When interstitial H near the interface of monoclinic ZrO2(001) on amorphous SiO2 (1.5 Å into the amorphous SiO2 from interface 1, bonded to 1 O at charge +1, bonded to 1 Si at charge -1, Fermi level at the VBM of monoclinic ZrO2, against H2 molecules) is calculated with r²SCAN (remark: one site in one model; includes a wider rearrangement of the stack; not converged with the cell's size; its depth differs with its charge; not checked against measurements), the E^f (q = +1) is -3.18 eV. When H interstitial close to the Si(111)/SiO2 interface (depth 0.8 Å into Si measured from interface 1, 2 Si neighbours bonded at charge +1, 1 Si at charge -1, Fermi energy at the Si VBM, H2-molecule reference) is calculated with HSE06 (remark: one site in one model; its depth differs with its charge; not checked against measurements), the E^f (q = -1) is 2.42 eV. When a Mo vacancy near the interface of amorphous HfO2 on monolayer MoS2 (3.1 Å into the monolayer MoS2 from interface 2, at a site bonded to 6 S, Fermi level at the VBM of monolayer MoS2, against bcc Mo) is calculated with r2SCAN+rVV10 (remark: one site in one model; the carrier is trapped on other atoms nearby; not checked against measurements), the E^f (q = 0) is 7.50 eV and the E^f (q = -1) is 8.21 eV. We ran r2SCAN+rVV10//rev-vdW-DF2 on Zr(C2H4)Cl3 adsorbed on Al-terminated D023-ZrAl3(110) (remark: the same calculation in rev-vdW-DF2 missed its lab check) and found that its ΔE_form (ref. Zr(s), CH4(g), HCl(g), H2(g)) is -5.14 eV. When SiH2N(CH3)2 adsorbed on Co/Si-terminated CoSi2(110) is calculated with r2SCAN+rVV10//rev-vdW-DF2 (remark: the same calculation in rev-vdW-DF2 missed its lab check), the energy of formation from CH4(g), NH3(g), SiH4(g) and H2(g) is 0.22 eV. We ran r²SCAN on interstitial H near the interface of SiO2 on relaxed Si0.25Ge0.75(001) (8.7 Å into the Si0.25Ge0.75 from interface 1, bonded to 1 Ge + 1 Si at charge +1, bonded to 1 Si at charge -1, Fermi level at the VBM of Si0.25Ge0.75, against H2 molecules) (remark: one site in one model; its depth differs with its charge; not checked against measurements) and found that its E^f (q = +1) is 1.28 eV and its E^f (q = -1) is 1.76 eV. We ran rev-vdW-DF2 on adsorbed CH2CHCC on Al-terminated Ni2Al3(10-11) (remark: this method missed its lab check) and found that its formation energy relative to CH4(g) and H2(g) is 4.10 eV. When O_i near the a-SiO2/a-InGaZnO4 interface (1.8 Å into the amorphous InGaZnO4 from interface 1, bonded to 1 In + 1 Si + 1 Zn at charge +2, bonded to 1 In + 1 Si + 1 Zn at charge -2, Fermi level at the VBM of amorphous InGaZnO4, against O2 molecules) is calculated with r²SCAN (remark: one site in one model; includes a wider rearrangement of the stack; the defect moves or rebonds away from this site; not converged with the cell's size; its depth differs with its charge; not checked against measurements), the E^f (q = -2) is 2.66 eV. We ran HISS on H interstitial close to the Ge(001)/Al2O3 interface (6.8 Å into the Ge from interface 2, the lower (001) face of Ge against Al2O3, bonded to 2 Ge at charge +1, bonded to 1 Ge at charge -1, Fermi level at the VBM of Ge, against H2 molecules) (remark: one site in one model; not converged with the cell's size; not checked against measurements) and found that its E^f (q = 0) is 1.72 eV. When CH2/NiSi2(111) (Si-terminated, Si precoverage 15.6 nm⁻²) (cell cross-section 1.15 nm^2) is calculated with rev-vdW-DF2 (remark: this method missed its lab check on clean surfaces; the surface itself rearranges; an adsorbed state may be short-lived), the formation energy relative to CH4(g) and H2(g) is 0.97 eV and the change in E_ads with respect to the pristine surface (positive = less strongly bound) is -0.09 eV. When CuCp adsorbed on Al/Cu-terminated η2-CuAl(001) (axes b < c < a) is calculated with RPBE//rev-vdW-DF2 (remark: the same calculation in rev-vdW-DF2 missed its lab check), the E_form (ref. Cu(s), CH4(g), H2(g)) is 6.39 eV. When an As vacancy near the interface of HfO2 on GaAs(110) (5.0 Å into the GaAs from interface 1, the upper (110) face of GaAs against HfO2, at a site bonded to 4 Ga, Fermi level at the VBM of GaAs, against grey As) is calculated with r²SCAN (remark: one site in one model; the defect moves or rebonds away from this site; not checked against measurements), the E^f (q = -2) is 4.93 eV and the E^f (q = -3) is 5.41 eV. We ran r2SCAN+rVV10//rev-vdW-DF2 on HfCpCl2 adsorbed on Hf/N-terminated HfN(100) (remark: the same calculation in rev-vdW-DF2 missed its lab check) and found that its ΔE_form (ref. Hf(s), CH4(g), HCl(g), H2(g)) is -0.53 eV. We ran RPBE//rev-vdW-DF2 on Pt(CH3)2Cp adsorbed on Pt(111) (remark: the same calculation in rev-vdW-DF2 missed its lab check; an adsorbate's ring lies on the surface, and has nearly left its metal) and found that its E_form (ref. Pt(s), CH4(g), H2(g)) is 8.29 eV. We ran HSE06 on O interstitial defect in the vicinity of the orthorhombic Hf0.5Zr0.5O2(100)/a-SiO2 interface (4.4 Å into the amorphous SiO2 from interface 1, bonded to 2 Si at charge 0, bonded to 2 Si at charge -2, Fermi level at the VBM of orthorhombic Hf0.5Zr0.5O2, against O2 molecules) (remark: one site in one model; the defect moves or rebonds away from this site; not checked against measurements) and found that its E^f (q = 0) is 1.09 eV and its E^f (q = -1) is 4.12 eV. When Al(CH3) adsorbed on Al-terminated Al3Ti(110) precovered with 5.7 Al(CH3) per nm² (cell cross-section 1.4 nm^2) is calculated with r2SCAN+rVV10//rev-vdW-DF2 (remark: the same calculation in rev-vdW-DF2 missed its lab check on clean surfaces; the layer has a lower arrangement that the search missed; the search may have missed a lower arrangement of the layer), the E_form (ref. Al(s), CH4(g), H2(g)) is 0.30 eV and the change in E_ads with respect to the pristine surface (positive = less strongly bound) is 0.29 eV. When TiCpCl2 adsorbed on Si/Ti-terminated Ti5Si3(0001) is calculated with rev-vdW-DF2 (remark: this method missed its lab check; the program warned about an electronic state; an adsorbate's ring lies on the surface, and has nearly left its metal), the ΔE_form (ref. Ti(s), CH4(g), HCl(g), H2(g)) is -1.22 eV. When self-trapped holes (a peroxide at charge +2) in amorphous InGaZnO4 of low density (5.53 g/cm³) (on atoms within a few Å of an O site at the top of the valence band, originally bonded to Ga at 1.95 Å, Zn at 1.97 Å, Zn at 2.04 Å, Zn at 2.08 Å, Fermi level at the conduction band minimum, against the perfect film) is calculated with HISS (remark: a learned potential made the glass; not checked against measurements, and a related check on crystals missed; one site in one model), the defect formation energy E^f[X^q] for q = +2 is 3.51 eV. When C interstitial near the nitrided SiO2/4H-SiC interface on the polar (0001) and (000-1) faces (1.2 Å into the amorphous SiO2 from interface 1, the Si face, (0001), of 4H-SiC against nitrided SiO2, bonded to 1 C + 1 H at charge +2, bonded to 1 C + 1 H + 2 Si at charge -2, Fermi level at the VBM of 4H-SiC, against graphite) is calculated with HISS (remark: one site in one model; the defect moves or rebonds away from this site; not checked against measurements), the E^f (q = +1) is -0.67 eV, the E^f (q = 0) is 0.71 eV, the E^f (q = -1) is 4.27 eV and the E^f (q = -2) is 7.85 eV. When Hf(cyclo[CCHCHCHCH])CpCl2 adsorbed on Si-terminated HfSi(210) (axes b < c < a) is calculated with rev-vdW-DF2 (remark: this method missed its lab check; an adsorbate's ring lies on the surface, and has nearly left its metal), the ΔE_form (ref. Hf(s), CH4(g), HCl(g), H2(g)) is 4.95 eV. We ran HSE06 (relaxed in HSE06) on an O vacancy in amorphous In-W oxide (In:W = 5:1) (mean over sites, Fermi level at the conduction band minimum, against ½O2) (remark: a learned potential made the glass; not checked against measurements; single trapped electrons weren't searched, and may be lower in hybrids) and found that its defect formation energy E^f[X^q] for q = +2 is 3.40 eV. When adsorbed SiH2I on the Si-terminated (111) surface of C54-phase TiSi2 at a N(CH3)2 precoverage of 3.7 nm⁻² (cell cross-section 1.36 nm^2) is calculated with r2SCAN+rVV10//rev-vdW-DF2 (remark: the same calculation in rev-vdW-DF2 missed its lab check on clean surfaces), the formation energy taking SiH4(g), HI(g) and H2(g) as reference states is -1.09 eV and the change in E_ads with respect to the pristine surface (positive = less strongly bound) is 0.38 eV. We ran optB88-vdW//rev-vdW-DF2 on the cyclo-CH2CH2CH2CH2CH2CH adsorption structure on Rh(100) (remark: the same calculation in rev-vdW-DF2 missed its lab check) and found that its formation energy relative to CH4(g) and H2(g) is 3.51 eV. We ran r²SCAN on interstitial fluorine in amorphous indium gallium zinc oxide (In:Ga:Zn = 1:2:1) (site where it relaxes to a fluoride ion in the -1 charge state, d(F–Ga) = 2.03 Å, d(F–In) = 2.32, 2.58 Å, EF = EC, μ_F = ½E(F2)) (remark: a learned potential made the glass; not checked against measurements; one site in one model) and found that its defect formation energy E^f[X^q] for q = -1 is -3.30 eV. We ran rev-vdW-DF2 on Ni(CH3N(CH3)CH2C(CH3)O)(dmap) adsorbed on Al-terminated NiAl(100) (dmap: 1-dimethylamino-2-propoxide) (remark: this method missed its lab check; close to its periodic image, so may depend on the cell's size) and found that its formation energy with Ni(s), CH4(g), H2O(g), NH3(g) and H2(g) as reference species is 4.61 eV. We ran DD-PBE0 on the Cl-for-O substitution in amorphous Ga-Zn oxide with 1 Ga to every 1 Zn (O position with first-shell Ga at 1.86, 1.87 Å and Zn at 1.93 Å in the undefected host, EF at the CB minimum, (1/2)Cl2 and (1/2)O2 as energy references) (remark: a learned potential made the glass; not checked against measurements; one site in one model) and found that its defect formation energy E^f[X^q] for q = +1 is 2.37 eV. We ran optB88-vdW//rev-vdW-DF2 on NH2 adsorbed on Ru(10-15) precovered with 1.2 dmpd per nm² (1.69 nm² cell, dmpd: 2,4-dimethylpentadienyl) (remark: the same calculation in rev-vdW-DF2 missed its lab check on clean surfaces) and found that its formation energy relative to NH3(g) and H2(g) is -1.13 eV. When V_O near the a-La2O3/a-HfO2 interface (site with 1 Hf and 3 La neighbors in amorphous La2O3, 1.2 Å away from interface 1, electron chemical potential at the a-La2O3 VBM, with respect to O2 molecules) is calculated with r²SCAN (remark: one site in one model; not checked against measurements), the E^f (q = +1) is 3.83 eV, the E^f (q = 0) is 6.82 eV, the E^f (q = -1) is 10.42 eV and the E^f (q = -2) is 14.27 eV. When a neutral Al vacancy in PtAl2 (Fm-3m) is calculated with r²SCAN (remark: not checked against measurements), the formation energy referenced to bulk Al is 2.47 eV. When NH2 adsorbed on the (111) face of iridium already covered with 1.9 cyclopentadienyl ligands per square nanometer (cell cross-section 1.61 nm^2) is calculated with rev-vdW-DF2 (remark: this method missed its lab check on clean surfaces; the layer rearranges into a lower form than its reference), the formation energy relative to NH3(g) and H2(g) is -0.21 eV. We ran optB88-vdW//rev-vdW-DF2 on SiH2Cl adsorbed on Ni/Si-terminated NiSi(111) precovered with 1.9 Me-amd per nm² (1.54 nm² cell, Me-amd: N,N'-dimethylacetamidinate) (remark: the same calculation in rev-vdW-DF2 missed its lab check on clean surfaces; the layer rearranges into a higher form than its reference, and a lower one may exist; the search may have missed a lower arrangement of the layer) and found that its formation energy taking SiH4(g), HCl(g) and H2(g) as reference states is -1.85 eV. We ran r²SCAN on interstitial H in amorphous Al-Sn-Zn oxide (Al:Sn:Zn = 1:2:4) (mean over sites, Fermi level at the conduction band minimum, against ½H2) (remark: a learned potential made the glass; not checked against measurements; some of its traps are shallow in r2SCAN, and may ionise in a larger cell) and found that its defect formation energy E^f[X^q] for q = -1 is 0.25 eV.